formula	symmetry	system	method	remark	ΔE_f [eV]
Ga2InN3	P3m1	V_N× defect (site 2 of 6), 36-atom supercell, referenced to the pure elements	GGA-PBE	doubtful: it includes the strain energy of another functional's geometry	3.19
Mo3Fe3N	Fd-3m	neutral Fe vacancy (12-fold site), 28-atom cell, from the pure elements	SevenNet-l3i5 (machine-learned potential)	not the ground state	1.77
Al2CuNi	P4/mmm	Al_Ni× defect, 32-atom supercell, referenced to the pure elements	AM05	doubtful: it includes the strain energy of another functional's geometry	2.29
AlScMgO4	R3m	V_Mg× defect, +0.5% biaxial strain in the (0001) plane of the ordered structure, 28-atom supercell, referenced to the pure elements	GGA-PBE	-	8.64
Si3Ge3N8	Pm	neutral Si vacancy (site 1 of 3), 28-atom cell, from the pure elements	PBEsol+D3(BJ)	doubtful: it includes the strain energy of another functional's geometry	12.01
Ge2BiSbS5	R3m	Li_i× defect, 36-atom supercell, referenced to the pure elements	vdW-DF	doubtful: it includes the strain energy of another functional's geometry	-1.52
In2SeS	-	V_S× defect in a sheet, 36-atom supercell, referenced to the pure elements	LDA	-	2.62
Al6WTi	Cmmm	V_Al× defect (site 3 of 3), 32-atom supercell, referenced to the pure elements	PET-MAD-S 1.6 (machine-learned potential)	-	1.89
Zn4Se2TeS	I-42m	Se_S× defect, 32-atom supercell, referenced to the pure elements	PET-OMat-S (machine-learned potential)	-	0.19
Ge4SSeTe2	Pm	Se_Te× defect (site 1 of 2), -1.5% biaxial strain in the (010) plane of the ordered structure, 32-atom supercell, referenced to the pure elements	r²SCAN	doubtful: it includes the strain energy of another functional's geometry	-0.55
NbPS	Immm	neutral Li interstitial, 30-atom cell, from the pure elements	GGA-PBE	-	0.48
In4Sb3As	P-43m	As_In× defect, 32-atom supercell, referenced to the pure elements	GGA-PBE	-	1.20
TiSc2SiO7	Cm	O_i× defect, 33-atom supercell, referenced to the pure elements	GGA-PBE	-	1.01
TiZrN2	P4/mmm	V_Ti× defect, 32-atom supercell, referenced to the pure elements	optB88-vdW	doubtful: it includes the strain energy of another functional's geometry	2.85
ReMoS2Te2	Imm2	V_Mo× defect, 24-atom supercell, referenced to the pure elements	MACE-MPA-0 (machine-learned potential)	-	2.82
In2GaTe2Se	P3m1	neutral In vacancy (next to 6 Te), 24-atom cell, from the pure elements	GGA-PBEsol	-	0.41
vacancy-ordered double perovskite cesium hexabromoplatinate(IV)	-	V_Br× defect, 36-atom supercell, referenced to the pure elements	SevenNet-l3i5 (machine-learned potential)	-	1.00
anti-La2O3-type Mg3Sb2	-	V_Mg× defect (6-fold site), Sb-rich case, periodic cell with 45 atoms	LDA	doubtful: it includes the strain energy of another functional's geometry	1.41
NiCo2Si6	P-3m1	Si_Ni× defect, 36-atom supercell, referenced to the pure elements	MACE-MPA-0 (machine-learned potential)	-	2.89
MgZnO2	C2/m	neutral O vacancy (next to 4 Mg and 2 Zn), 24-atom cell, from the pure elements	GGA-PBEsol	-	5.57
Mo3Se2S4	-	neutral Se vacancy in a sheet, 36-atom cell, from the pure elements	RPBE	doubtful: it includes the strain energy of another functional's geometry	2.08
AlGaScN3	Imm2	V_N× defect (site 2 of 3), 30-atom supercell, referenced to the pure elements	revPBE	doubtful: it includes the strain energy of another functional's geometry	3.38
VMo2WS8	Imm2	S_Mo× defect, 24-atom supercell, referenced to the pure elements	SevenNet-0 (machine-learned potential)	doubtful: it includes the strain energy of another functional's geometry	6.02
CuPt-ordered GaInAs2	-	As_In× defect, 28-atom supercell, referenced to the pure elements	GGA-PBEsol	-	1.55
BiSb3Se3Te3	Cm	Bi_Sb× defect (site 2 of 3), 30-atom supercell, referenced to the pure elements	PET-OMat-S+D3(BJ) (machine-learned potential)	-	-0.33
TaBiBa2O6	Pm	V_Ba× defect, 30-atom supercell, referenced to the pure elements	revPBE	doubtful: it includes the strain energy of another functional's geometry	5.73
TiS2 (titanium disulphide)	P-3m1	V_S× defect, S-rich case, periodic cell with 27 atoms	PBE+D3(BJ)	-	2.29
Al4InP5	Cm	Al_i× defect, 30-atom supercell, referenced to the pure elements	GGA-PBE	doubtful	3.71
GaIn2PAs2	P3m1	In_As× defect (next to 4 In), 24-atom supercell, referenced to the pure elements	PET-MAD-S 1.6 (machine-learned potential)	-	2.33
Al4CuRh	I422	V_Rh× defect, 24-atom supercell, referenced to the pure elements	SevenNet-0 (machine-learned potential)	-	2.83
Sn4Ge7Si	P3m1	Ge_Sn× defect (site 1 of 4), 36-atom supercell, referenced to the pure elements	MS2	doubtful: it includes the strain energy of another functional's geometry	-0.07
SnGeSe2	Pmc21	Ge_Sn× defect, 32-atom supercell, referenced to the pure elements	r²SCAN	doubtful: it includes the strain energy of another functional's geometry	0.56